{"compound": "CaNd₃Sc₄Te₈ (101̄0) surface", "space_group": "No. 186", "method": "r2SCAN meta-GGA", "surface energy γ [J m-2]": 0.6}
{"compound": "wurtzite MgS (112̄0) surface", "method": "r2SCAN+rVV10", "surface energy γ [J m-2]": 0.7}
{"compound": "TeW (123̄0) surface", "space_group": "No. 176", "method": "r2SCAN+rVV10", "surface energy γ [J m-2]": 0.2}
{"compound": "ScNiC2", "space_group": "Amm2", "system": "(100) surface, no spin", "method": "DFT (PBEsol)", "surface energy γ [J m-2]": 1.9}
{"compound": "irarsite (AsIrS)", "space_group": "No. 198", "system": "(110) surface", "method": "r2SCAN+rVV10", "surface energy γ [J m-2]": 2.2}
{"compound": "PbSb2O6-type O₆Sb₂Sr (101̄1) surface", "method": "r2SCAN meta-GGA", "surface energy γ [J m-2]": 1.0}
{"compound": "BK₃Se₃ (101̄1) surface", "space_group": "No. 176", "method": "r2SCAN meta-GGA", "remark": "perhaps lowered by a distortion", "surface energy γ [J m-2]": 0.2}
{"compound": "FeTe₂ (221) surface", "space_group": "No. 205", "method": "r2SCAN meta-GGA", "surface energy γ [J m-2]": 0.5}
{"compound": "Bi₂Sb (051) surface", "space_group": "No. 74", "method": "r2SCAN+rVV10", "surface energy γ [J m-2]": 0.3}
{"compound": "As₃₈B₃₈GeSi (1̄101) surface", "space_group": "No. 1", "method": "r2SCAN meta-GGA", "surface energy γ [J m-2]": 1.6}
{"compound": "LuPd₆Zr (111) surface", "space_group": "No. 225", "method": "r2SCAN meta-GGA", "surface energy γ [J m-2]": 1.8}
{"compound": "PbPdTi (011) surface", "space_group": "No. 42", "method": "r2SCAN meta-GGA", "remark": "may be polar", "surface energy γ [J m-2]": 1.4}
{"compound": "CdTi2O5", "space_group": "Cmcm", "system": "(010) surface", "method": "r2SCAN meta-GGA", "surface energy γ [J m-2]": 0.9}
{"compound": "NaO₁₆ScTi₇ (010) surface", "space_group": "No. 25", "method": "r2SCAN meta-GGA", "remark": "perhaps lowered by a distortion", "surface energy γ [J m-2]": 0.3}
{"compound": "AlNbO₃ (120) surface", "space_group": "No. 29", "method": "r2SCAN meta-GGA", "surface energy γ [J m-2]": 1.6}
{"compound": "B₄BaHfLa₂O₁₂ (100) surface", "space_group": "No. 2", "method": "r2SCAN meta-GGA", "surface energy γ [J m-2]": 0.7}
{"compound": "Cu₃Se₄ (011̄2) surface", "space_group": "No. 164", "method": "r2SCAN+rVV10", "surface energy γ [J m-2]": 0.3}
{"compound": "Fe₃IrLaSb₁₂ (112̄0) surface", "space_group": "No. 148", "system": "NM calculation", "method": "r2SCAN meta-GGA", "remark": "may be polar", "surface energy γ [J m-2]": 1.1}
{"compound": "CsSbTe (110) surface", "space_group": "No. 11", "method": "DFT (PBEsol)", "remark": "perhaps lowered by a distortion", "surface energy γ [J m-2]": 0.1}
{"compound": "C₃Cr₄N (111) surface", "space_group": "No. 42", "system": "NM calculation", "method": "r2SCAN meta-GGA", "surface energy γ [J m-2]": 3.5}
{"compound": "BaHfTe3", "space_group": "Pnma", "system": "(100) surface", "method": "r2SCAN meta-GGA", "remark": "perhaps lowered by a distortion", "surface energy γ [J m-2]": 0.4}
{"compound": "Ga₄S₄Sn (111) surface", "space_group": "No. 205", "method": "r2SCAN meta-GGA", "surface energy γ [J m-2]": 0.6}
{"compound": "Na2MgSiS4", "space_group": "C2/c", "system": "(11-1) surface", "method": "r2SCAN+rVV10", "surface energy γ [J m-2]": 0.5}
{"compound": "CaSnTe₂ (201̄) surface", "space_group": "No. 15", "method": "r2SCAN+rVV10", "surface energy γ [J m-2]": 0.4}